DFT results

| Crystal | Symmetry | Case | Method | E_form [eV] |
|---|---|---|---|---|
| LaMoO5 | P21/c | neutral Mo vacancy, Mo-rich | r2SCAN meta-GGA | 11.39 |
| MgCd₃Se₄ | P-43m | V_Se×, Se-rich limit | r²SCAN+rVV10 | 3.15 |
| SrCd2P2 | P-3m1 | neutral Cd vacancy, Cd-rich | r2SCAN meta-GGA | 2.06 |
| Sc₂InSe | P6₃/mmc | V_Se×, Se-rich limit | r²SCAN+rVV10 | 4.75 |